compound & space group & system & theory & remark & result & measured \\
\hline
Mn$_2$GeS$_4$ & I$\bar{4}$2m & - & DFT-LDA & - & formation energy -0.57 eV/atom & - \\
PtSeO$_4$ & I$\bar{4}$ & - & GGA-PBEsol & - & elastic constant C44 21.13 GPa; Poisson's ratio (Hill average) 0.237; longitudinal speed of sound in a polycrystal 3.689 km/s; transverse speed of sound in a polycrystal 2.164 km/s; elastic Debye temperature 299.2 K & - \\
ScPt$_2$Sn & P4/mmm & - & DFT-LDA & - & formation energy -0.88 eV/atom & - \\
ordered AlP$_{0.5}$Sb$_{0.5}$ & P3m1 & P = 1 GPa & GAM & - & volume 24.8 Å³/atom & - \\
ordered Sn$_{0.5}$Ge$_{0.5}$ & P3m1 & - & HSE12s & - & calculated band gap 0.00 eV & - \\
Ga2SeSTe & No. 9 & - & HSE06 hybrid DFT & without LO-TO splitting & highest zone-center phonon 355 cm-1 & - \\
ordered ZnSe$_{0.5}$Te$_{0.5}$ & P3m1 & - & r2SCAN meta-GGA & - & lattice constant a 4.160 Å; lattice constant c 6.841 Å; density 5.464 g/cm³; mean distance to the nearest neighbour 2.506 Å; shortest distance from Zn to another atom 2.456 Å & - \\
HfAu & P4/nmm & - & PET-OMAD-S (machine-learned potential) & - & volume 18.8 Å³/atom & - \\
ordered Y$_3$Zn$_{1.5}$Hg$_{0.5}$In & I4mm & - & PET-OMat-S (machine-learned potential) & - & bulk modulus 58 GPa & - \\
PbP & C2/m & - & LAK & - & density of states within about 0.4 eV of the Fermi level 0.370 states/eV per atom & - \\
MgCuZn$_3$O$_5$ & Imm2 & - & DFT-LDA & - & calculated band gap 0.00 eV & - \\
ordered BiSbS$_{0.5}$Se$_{0.5}$Te$_2$ & Cm & -1% [001] uniaxial strain & optB86b-vdW & - & calculated smallest direct gap 0.500 eV & - \\
LiCdBiF$_6$ & P3 & - & GGA-PBEsol & - & formation energy -2.44 eV/atom & - \\
rock-salt TaC & Fm-3m & +4.5% uniaxial strain along [110] & r2SCAN meta-GGA & doubtful & resistivity at 300 K 25.2 μΩ cm & unstrained TaC (fcc, Fm-3m): resistivity = 30 μΩ cm (293 K) \\
RbK2TlBr4 & P2/m & +3.6% biaxial strain in the (001) plane, other dimensions held & r2SCAN meta-GGA & - & lowest optical phonon at the zone centre (negative if imaginary) 27.05 cm⁻¹; mean electronic relative permittivity 2.722; long-wavelength refractive index (mean over directions) 1.650 & - \\
NaLuO$_2$ & P6$_3$/mmc & - & HSE06 hybrid DFT & - & calculated smallest direct gap 5.212 eV & - \\
ordered Sb$_2$S$_{0.5}$Se$_{1.5}$Te & R3m & - & PBEsol+D3(BJ) & - & electron effective mass 0.20 m_e & - \\
TaVCo$_2$Sb$_2$ & P$\bar{4}$m2 & - & rSCAN & - & density of states within about 0.2 eV of the Fermi level 0.571 states/eV per atom; spin polarisation near the Fermi level 98.26 %; largest spin moment on one atom 2.109 μB & - \\
NbRe$_3$ & P4$_2$/mmc & - & vdW-DF3-opt2 & - & formation energy -0.01 eV/atom & - \\
Ni$_7$Ag & Fm$\bar{3}$m & at the lattice parameters of Pd$_7$Ag & PBEsol+SOC & - & magnetic moment 0.59 μB/atom & - \\
RuPdP & P4/nmm & - & HSE06 hybrid DFT & - & calculated band gap 0.00 eV & - \\
Ba$_2$TcH$_7$ & Cm & shear strain of +2.25% between the [001] and [010] directions & r2SCAN meta-GGA & without LO-TO splitting & highest zone-center phonon 1941 cm-1 & - \\
Na2SrOsO6 & Fm-3m & - & WC & doubtful: it includes the strain energy of another functional's geometry & formation energy -1.66 eV/atom & - \\
InBSb2 & P-4m2 & -2% uniaxial strain along [100] & GGA-PBEsol & - & volume 25.1 Å³/atom & - \\
NbRhGe & F$\bar{4}$3m & +0.5% [110] uniaxial strain & GGA-PBEsol & - & energy relative to the unstrained cell 0.239 meV/atom; uniaxial stress, positive in tension 1.053 GPa & - \\
AuIrS$_2$ & R$\bar{3}$m & - & WC & - & calculated smallest direct gap 1.323 eV & - \\
ordered Ta$_{0.5}$Nb$_{0.5}$Pt & C2/m & under biaxial strain of +2.4% in the (001) plane & r2SCAN+SOC & - & volume 16.7 Å³/atom & - \\
ordered Fe$_2$Pt$_2$Al$_{0.5}$Ga$_{0.5}$ & P2/m & - & GGA-PBEsol & - & density of states within about 0.4 eV of the Fermi level 0.766 states/eV per atom; spin polarisation near the Fermi level -43.74 %; shear modulus (Hill average) 59.46 GPa; Young's modulus (Hill average) 162.6 GPa; highest zone-centre vibration of the computed cell 326.3 cm⁻¹; largest spin moment on one atom 2.675 μB & - \\
ordered CdS$_{0.4}$Se$_{0.6}$ & R3m & +1% (0001) biaxial strain, out-of-plane dimension fixed & HSE06 hybrid DFT & - & calculated band gap 1.51 eV & - \\
ordered Ga$_{0.25}$Al$_{0.75}$As$_{0.75}$Sb$_{0.25}$ & Cm & under biaxial strain of -1.5% in the (100) plane & GGA-PBEsol & - & lowest optical phonon at the zone centre (negative if imaginary) 51.30 cm⁻¹ & - \\
cubic Na3PSe4 & I-43m & - & GGA-PBEsol & - & lowest optical phonon at the zone centre (negative if imaginary) 59.14 cm⁻¹ & - \\
Hf$_2$PdSb$_3$ & P$\bar{4}$m2 & - & HISS & - & density of states within about 0.4 eV of the Fermi level 0.366 states/eV per atom & - \\